Computed values

r2SCAN run on hexagonal B4 Rh5(10-10) slab (P63/mmc, hexagonal), Rh (out of Rh3B4) termination above 2 B (out of Rh3B4), a half layer of Rh, Rh3B2 (out of Rh3B4), Rh2B4 (out of Rh3B4) and 4 Rh finished: surface energy γ = 2.7 J m⁻²
r2SCAN with HSE06 band edges run on monoclinic As1 P3 Si2 Zn2 (C2, monoclinic), As on the P site, 4c site at fractional coordinates (0.25, 0.76, 0.27), growth optimized for forming this defect finished: ΔEf(q = 0) with the Fermi energy at the VBM = 0.04 eV
HSE06 run on beta-Ga2O3 (C2/m, monoclinic), Fe at the Ga position next to Si at the Ga position finished: Eb (isolated defects minus complex) for Fermi level at the host's own trapped hole's level = -0.22 eV, Eb (isolated defects minus complex) for EF = Ev + Eg/2 = 0.03 eV, Eb (isolated defects minus complex) for n-type limit, EF = Ec = 0.46 eV, Eb (isolated defects minus complex) for neutral defects = 0.85 eV
r2SCAN+rVV10 with HSE06 band edges run on orthorhombic Al4 Ga1 Sb5 (Imm2, orthorhombic), Ga monovacancy, optimal growth conditions for forming the defect (remark: further charges may be stable) finished: ΔEf(q = +1) with the Fermi energy at the VBM = 2.49 eV, ΔEf(q = 0) with the Fermi energy at the VBM = 2.77 eV, ΔEf(q = -1) with the Fermi energy at the VBM = 2.89 eV, ΔEf(q = -2) with the Fermi energy at the VBM = 3.64 eV, ΔEf(q = -3) with the Fermi energy at the VBM = 4.49 eV
r2SCAN run on monoclinic Al2 Ca4 O11 Si2(100) slab (C2, monoclinic), a half layer of O termination above Ca, from the bulk band edges finished: ionization energy = 7.0 eV
r2SCAN run on orthorhombic Al5 Cr1 Ru6(100) slab (Cmmm, orthorhombic), Al5 Cr1 Ru6 termination above Al5 Cr1 Ru6 finished: average surface stress (fxx + fyy)/2 (positive in tension) = 3.2 N/m
r2SCAN with HSE06 band edges run on ZnAlAsSe (R3m), Se vacancy, in the growth that favours it most (remark: further charges may be stable) finished: ΔEf(q = +2) with the Fermi energy at the VBM = 0.38 eV, ΔEf(q = +1) with the Fermi energy at the VBM = 1.54 eV, ΔEf(q = 0) with the Fermi energy at the VBM = 2.36 eV, ΔEf(q = -1) with the Fermi energy at the VBM = 4.34 eV, ΔEf(q = -2) with the Fermi energy at the VBM = 6.18 eV, ΔEf(q = -3) with the Fermi energy at the VBM = 9.28 eV
r2SCAN run on hexagonal Pb1 Yb2(10-10) slab (P63/mmc, hexagonal), YbPb termination above 2 Yb finished: shift of the outer Pb atoms toward the vacuum, relative to the slab midplane = -0.08 Å, shift of the outer Yb atoms toward the vacuum, relative to the slab midplane = 0.18 Å
HSE06 run on monoclinic HfO2, N at the O position next to S at the O position (remark: a level of N_O–S_O may be missing) finished: M_tot (q = +1) = 0 μB, M_tot (q = -1) = 0 μB
r2SCAN with HSE06 band edges run on LiNbO3-type ZnSnO3 (R3c), Sn vacancy, in the growth that favours it most finished: ΔEf(q = +1) with the Fermi energy at the VBM = 5.62 eV, ΔEf(q = 0) with the Fermi energy at the VBM = 7.25 eV, ΔEf(q = -1) with the Fermi energy at the VBM = 9.55 eV, ΔEf(q = -3) with the Fermi energy at the VBM = 13.37 eV, ΔEf(q = -4) with the Fermi energy at the VBM = 15.82 eV
r2SCAN run on half-Heusler MnNiSb finished: density of states at the Fermi level with spin-orbit coupling = 0.29 per eV per atom
r2SCAN run on monoclinic Fe2 S1 Se3(110) slab (Pm, monoclinic), 2 Se termination above 2 Fe, from the bulk band edges finished: ionization energy = 5.0 eV
r2SCAN with HSE06 band edges run on Lu2SiO5 (P21/c), As on Si's site finished: trap level Et − Ev (1+/1-) = 3.67 eV, trap depth Ec − Et (1+/1-) = 2.68 eV
r2SCAN+rVV10 with HSE06 band edges run on monoclinic As2 S2 Se1 (P21/c, monoclinic), F at the S position, Wyckoff 4e, fractional coordinates (0.37, 0.63, 0.38), defect formation energy minimized over allowed chemical potentials (remark: further charges may be stable) finished: ΔEf(q = +1) with the Fermi energy at the VBM = -0.09 eV, ΔEf(q = 0) with the Fermi energy at the VBM = 1.10 eV, ΔEf(q = -1) with the Fermi energy at the VBM = 2.29 eV
r2SCAN+rVV10 with HSE06 band edges run on Ca2Sb (I4/mmm), interstitial H, in the growth that favours it most (remark: further charges may be stable) finished: ΔEf(q = +1) with the Fermi energy at the VBM = -0.01 eV
r2SCAN run on wurtzite BN, excess electron self-trapped as a small polaron (remark: no self-trapped carrier was found) finished: stabilisation energy of the self-trapped state = 0.00 eV
r2SCAN run on tetragonal BaMoO4(001) slab, 2 O termination above BaMo, from the bulk band edges finished: ionization energy = 7.3 eV
r2SCAN with HSE06 band edges run on rhombohedral Mg1 S1 Se1 Zn1 (R3m, rhombohedral), Li at the Zn position (remark: further charges may be stable) finished: trap level Et − Ev (0/1-) = 0.60 eV, trap depth Ec − Et (0/1-) = 2.42 eV
r2SCAN run on NbVO5 (Pnma), (100) surface, ending in O over V finished: shift of the outer O atoms toward the vacuum, relative to the slab midplane = -0.17 Å
r2SCAN run on monoclinic Mo4 Nb1(40-1) slab (C2/m, monoclinic), Mo4 Nb1 termination above Mo4 Nb1 finished: average surface stress (fxx + fyy)/2 (positive in tension) = 3.2 N/m
r2SCAN with HSE06 band edges run on LaHPo (P-6m2) finished: p-type doping limit above the VBM = 1.39 eV, n-type pinning energy below the conduction band minimum = -0.46 eV
r2SCAN+rVV10 with HSE06 band edges run on monoclinic Mg2 Te3 Zn1 (Cc, monoclinic), N at the Te position, crystallographic site 4a located at 0.38, 0.24, 0.62 (remark: further charges may be stable) finished: trap level Et − Ev (0/1-) = 0.35 eV, trap depth Ec − Et (0/1-) = 2.57 eV
r2SCAN+U run on double perovskite Ba2MnWO6 (Fm-3m), (100) surface, ending in O over 2 Ba and, on the other side, ending in MnWO4 over O finished: mean E_surf = 1.16 J m⁻², occupied surface-state level above the bulk VBM = 0.73 eV, isotropic part of the mean tensile surface stress = 1.6 N/m
HSE06 run on monoclinic Al2 Te3 (P21/c, monoclinic) finished: calculated single-layer band gap = 2.53 eV